| crystal | symmetry | method | result |
|---|---|---|---|
| CaNi3Al2 | P6/mmm | r2SCAN meta-GGA | ρλ figure of merit along the worst transport axis 38.4 ×10⁻¹⁶ Ω m² |
| Zn2Ga3Al7 | P2/m, monoclinic | r2SCAN meta-GGA | ρλ figure of merit along the worst transport axis 10.1 ×10⁻¹⁶ Ω m² |
| Ni5In3 | Cmmm, orthorhombic | r2SCAN meta-GGA | ρλ figure of merit along the worst transport axis 15.2 ×10⁻¹⁶ Ω m²; spin polarization of the current 18 % |
| Pu2CuSi2 | C2/m, monoclinic | r2SCAN meta-GGA | ρλ figure of merit along the worst transport axis 65.6 ×10⁻¹⁶ Ω m²; spin polarization of the current 3 % |
| Ag8ZnAl2 | C2/m | r2SCAN meta-GGA | ρλ figure of merit along the worst transport axis 13.4 ×10⁻¹⁶ Ω m² |
| MoFeP2 | P63/mmc, hexagonal | r2SCAN meta-GGA | ρλ figure of merit along the worst transport axis 50.6 ×10⁻¹⁶ Ω m² |
| Sc3PdAg2 | P4/mmm, tetragonal | r2SCAN meta-GGA | ρλ figure of merit along the worst transport axis 12.4 ×10⁻¹⁶ Ω m² |
| Ba5Ga2Al3Ge | P-6m2, hexagonal | r2SCAN meta-GGA | ρλ figure of merit along the worst transport axis 88.8 ×10⁻¹⁶ Ω m² |